PBEsol predicts that Pd₃MgCu₂ in #164 (using the Pd₃AgCu₂ cell parameters) has a ρ_0λ along c of 12.52 10⁻¹⁶ Ω m².